When dissolved Co in Ta2N [P-31m] (rich limits set by the pure elements or spontaneous vacancies, ignoring other compounds) is calculated with RPBE on r2SCAN geometries (remark: the same calculation in r2SCAN missed its lab check; this route is in doubt), the equilibrium activation energy of diffusion by Ta vacancies, from its most stable site (Ta-rich) is 4.85 eV and the equilibrium activation energy of diffusion by Ta vacancies, from its most stable site (N-rich) is 3.68 eV.